## rhombohedral Ba3VMnO8 (space group R3m, No. 160), with the lattice vectors of Sr3VMnO8
PBEsol results
net spin moment: 0.2 μB per atom

## Mn2Al4O9 (space group Pbam)
PBE+U results
net spin moment: 0.5 μB per atom

## trigonal ZnMnTe2 (space group P-3m1, No. 164)
WC results
remark: not the ground state
net spin moment: 1.1 μB per atom

## NiAs-type CrSb (space group P63/mmc)
RPBE results
net spin moment: 1.4 μB per atom

## orthorhombic Fe3Pt2Ni3 (space group Pmmm, No. 47), strained +4.5% in shear between [100] and [010]
r2SCAN results
net spin moment: 1.5 μB per atom

## Fe3Al (space group P63/mmc), at 12 GPa
revTPSS results
net spin moment: 1.6 μB per atom
measured: Fe3Al (Fm-3m) at ambient pressure: saturation moment per atom 1.3 μB

## orthorhombic PdPt2Ni (space group Pmmm, No. 47)
revTPSS results
net spin moment: 0.4 μB per atom

## trigonal PtSnReS6 (space group P3m1, No. 156)
r²SCAN+rVV10 results
net spin moment: 0.3 μB per atom

## V2Te3 (space group P-31c)
PBEsol results
net spin moment: 0.7 μB per atom

## trirutile NiTa2O6, magnetic moments reversed on every other (001) plane
revTPSS results
net spin moment: 0.0 μB per atom

## ScBiFe2O6 (space group R3), spins alternating (0001) planes
r²SCAN+rVV10 results
net spin moment: 0.0 μB per atom

## orthorhombic FeAlTiO5 (space group Cmc21, No. 36)
r2SCAN results
net spin moment: 0.6 μB per atom